Computed values

compound & symmetry & system & method & remark & result \\
\hline
Co$_{6}$WTa & P$\bar{6}$m2 & +1.5% biaxial strain parallel to (11$\bar{2}$0), zero out-of-plane strain & DFT (PBEsol) & - & mean distance to the nearest neighbour 2.466 Å; shortest distance from Co to its first shell of neighbours 2.412 Å; longest distance from Co to its first shell of neighbours 2.702 Å \\
stannite HgCu$_{2}$GeS$_{4}$ & - & under uniaxial strain of +2.25% in the [110] direction, other dimensions fixed & DFT (r2SCAN) & - & mean distance to the nearest neighbour 2.317 Å; shortest distance from Ge to its first shell of neighbours 2.261 Å; longest distance from Ge to its first shell of neighbours 2.268 Å \\
K2Sb2Al2O7 & P-3m1 & +1.2% shear strain between [1-100] and [0001] & DFT (PBEsol) & - & mean distance to the nearest neighbour 1.958 Å; shortest distance from K to its first shell of neighbours 2.868 Å; longest distance from K to its first shell of neighbours 2.993 Å \\
GeSi$_{5}$N$_{8}$ & Pm & +4.5% [010]/[001] shear strain & DFT (PBEsol) & - & mean distance to the nearest neighbour 1.742 Å; shortest distance from N to its first shell of neighbours 1.720 Å; longest distance from N to its first shell of neighbours 1.833 Å \\
Al$_{3}$Cu & P6$_{3}$/mmc & in the unit cell of IrAl$_{3}$ & DFT (PBE) & - & mean distance to the nearest neighbour 2.508 Å; mean distance from the Cu site to its 11 nearest neighbours 2.681 Å \\
orthorhombic manganese phosphide & - & under uniaxial strain of +3% in the [010] direction, other dimensions fixed & DFT (PBE) & - & mean distance to the nearest neighbour 2.269 Å; shortest distance from P to its first shell of neighbours 2.269 Å; longest distance from P to its first shell of neighbours 2.680 Å \\
HfCr$_{2}$CN$_{2}$ & I4/mmm & +4.5% [110]/[001] shear strain & DFT (PBE) & not the ground state & mean distance to the nearest neighbour 2.054 Å; shortest distance from N to its first shell of neighbours 1.994 Å; longest distance from N to its first shell of neighbours 2.301 Å \\
MgCr2O4 & Fd-3m & -2.4% uniaxial strain along [111], other dimensions held & DFT (PBEsol) & not the ground state & mean distance to the nearest neighbour 1.958 Å; shortest distance from Mg to its first shell of neighbours 1.943 Å; longest distance from Mg to its first shell of neighbours 1.957 Å \\
RhTi & Pm$\bar{3}$m & in the unit cell of TiCo & DFT (PBE) & - & mean distance to the nearest neighbour 2.571 Å; mean distance from the Rh site to its 8 nearest neighbours 2.571 Å \\
Pb2SSe & - & sheet & DFT (PBEsol) & - & mean distance to the nearest neighbour 2.721 Å; height between the outermost atoms 2.774 Å; lattice constant a 4.249 Å; lattice constant b 4.252 Å; mean distance from the Pb site to its 3 nearest neighbours 2.885 Å \\
Mo$_{3}$W & P4/mmm & +1.5% biaxial strain parallel to (001), zero out-of-plane strain & DFT (PBEsol) & - & mean distance to the nearest neighbour 2.741 Å; shortest distance from W to its first shell of neighbours 2.744 Å; longest distance from W to its first shell of neighbours 2.744 Å \\
Ti$_{4}$Ca$_{2}$SrBaO$_{12}$ & I4/mmm & +3% biaxial strain parallel to (001), zero out-of-plane strain & DFT (PBE) & - & mean distance to the nearest neighbour 2.139 Å; shortest distance from Ti to its first shell of neighbours 1.920 Å; longest distance from Ti to its first shell of neighbours 2.026 Å \\
hydrophilite (calcium chloride) & - & +2% biaxial strain parallel to (100), zero out-of-plane strain & DFT (PBEsol) & - & mean distance to the nearest neighbour 2.747 Å; shortest distance from Cl to its first shell of neighbours 2.747 Å; longest distance from Cl to its first shell of neighbours 2.760 Å \\
Cu$_{5}$Ir & C2/m & in the unit cell of NiCu$_{5}$ & DFT (PBEsol) & - & mean distance to the nearest neighbour 2.451 Å; mean distance from the Ir site to its 12 nearest neighbours 2.523 Å \\
Mo$_{4}$ZrHfN$_{6}$ & P312 & +1% biaxial strain parallel to (0001), zero out-of-plane strain & DFT (r2SCAN) & - & mean distance to the nearest neighbour 2.211 Å; shortest distance from Zr to its first shell of neighbours 2.267 Å; longest distance from Zr to its first shell of neighbours 2.267 Å \\
VGe$_{2}$As & - & ultrathin sheet, +0.5% equibiaxial in-plane strain & DFT (PBE) & - & mean distance to the nearest neighbour 2.510 Å; height between the outermost atoms 4.066 Å; shortest distance from As to its first shell of neighbours 2.455 Å; longest distance from As to its first shell of neighbours 2.682 Å \\
vanadium dioxide (VO$_{2}$) & - & ultrathin sheet & DFT (PBE) & - & mean distance to the nearest neighbour 1.945 Å; height between the outermost atoms 2.264 Å; lattice constant a 2.740 Å; mean distance from the O site to its 3 nearest neighbours 1.945 Å \\
MgZrO3 & R3c & - & DFT (PBE) & doubtful & mean distance to the nearest neighbour 2.051 Å; lattice constant c 14.37 Å; mean distance from the Zr site to its 6 nearest neighbours 2.129 Å \\
CoZnSiO4 & Imma & +2% biaxial strain in the (100) plane, other dimensions held & DFT (PBEsol) & - & mean distance to the nearest neighbour 1.868 Å; shortest distance from Co to its first shell of neighbours 1.951 Å; longest distance from Co to its first shell of neighbours 2.067 Å \\
WZrBi$_{2}$O$_{8}$ & C2 & +2.4% biaxial strain parallel to (010), zero out-of-plane strain & DFT (PBEsol) & - & mean distance to the nearest neighbour 2.019 Å; shortest distance from Zr to its first shell of neighbours 2.028 Å; longest distance from Zr to its first shell of neighbours 2.290 Å \\
GaInAsSb & P3m1 & in the unit cell of InAlAsSb & DFT (PBE) & - & mean distance to the nearest neighbour 2.595 Å; mean distance from the Ga site to its 4 nearest neighbours 2.642 Å \\
HfTiPb$_{2}$O$_{6}$ & P4/mmm & - & DFT (PBE) & - & mean distance to the nearest neighbour 2.163 Å; lattice constant a 4.093 Å; lattice constant c 8.086 Å; mean distance from the Hf site to its 6 nearest neighbours 2.069 Å \\
B$_{4}$N$_{3}$As & Imm2 & in the unit cell of B$_{4}$N$_{3}$P & PBE+D3(BJ) & - & mean distance to the nearest neighbour 1.506 Å; mean distance from the As site to its 3 nearest neighbours 1.745 Å \\
Al$_{3}$CuNiCo & Pm & -2.25% biaxial strain parallel to (010), zero out-of-plane strain & DFT (PBEsol) & - & mean distance to the nearest neighbour 2.435 Å; shortest distance from Al to its first shell of neighbours 2.414 Å; longest distance from Al to its first shell of neighbours 2.981 Å \\
Ti$_{2}$NiMnO$_{6}$ & R3 & +2.25% [11$\bar{2}$0]/[0001] shear strain & DFT (PBE) & - & mean distance to the nearest neighbour 1.921 Å; shortest distance from Ni to its first shell of neighbours 2.062 Å; longest distance from Ni to its first shell of neighbours 2.152 Å \\
palmierite-type Nb$_{2}$Ba$_{3}$O$_{8}$ & - & under uniaxial strain of +4.5% in the [1$\bar{1}$00] direction, other dimensions fixed & DFT (r2SCAN) & - & mean distance to the nearest neighbour 2.038 Å; shortest distance from Ba to its first shell of neighbours 2.585 Å; longest distance from Ba to its first shell of neighbours 2.830 Å \\
CrNbSi & P$\bar{6}$2m & in the unit cell of NbReSi & DFT (PBE) & - & mean distance to the nearest neighbour 2.540 Å; mean distance from the Cr site to its 4 nearest neighbours 2.506 Å \\
MoCoS$_{2}$Se$_{2}$ & - & ultrathin sheet, uniaxial strain of +3% in the sheet plane, transverse to the shortest primitive vector, no Poisson relaxation & DFT (PBE) & - & mean distance to the nearest neighbour 2.356 Å; height between the outermost atoms 3.155 Å; shortest distance from Co to its first shell of neighbours 2.271 Å; longest distance from Co to its first shell of neighbours 2.474 Å \\
GeSi$_{2}$O$_{6}$ & C2 & +1.5% biaxial strain parallel to (100), zero out-of-plane strain & DFT (PBE) & - & mean distance to the nearest neighbour 1.657 Å; shortest distance from O to its first shell of neighbours 1.639 Å \\
SnSi$_{7}$C$_{8}$ & Pm & +4.5% [010]/[001] shear strain & DFT (PBE) & - & mean distance to the nearest neighbour 1.899 Å; shortest distance from C to its first shell of neighbours 1.828 Å; longest distance from C to its first shell of neighbours 2.138 Å \\
Nb$_{2}$TiHfC$_{2}$N$_{2}$ & P3m1 & under uniaxial strain of +2% in the [11$\bar{2}$0] direction, other dimensions fixed & DFT (r2SCAN) & - & mean distance to the nearest neighbour 2.199 Å; shortest distance from Hf to its first shell of neighbours 2.233 Å; longest distance from Hf to its first shell of neighbours 2.296 Å \\
Ru$_{2}$TiCrO$_{8}$ & P2/m & in the unit cell of WTiRu$_{2}$O$_{8}$ & DFT (PBEsol) & doubtful & mean distance to the nearest neighbour 1.939 Å; mean distance from the Cr site to its 6 nearest neighbours 1.915 Å \\